DFT results

InHBr (C2/m) / PET-OMAD-S (machine-learned potential) (remark: doubtful: it relaxed to a cell whose proportions differ from the given one's by over 8%) / formation energy per atom -0.44 eV atom⁻¹
PdGaO2 (P63/mmc) / MS-PBEl / electronic density of states near the Fermi level (within about 0.4 eV) 0.129 states/eV per atom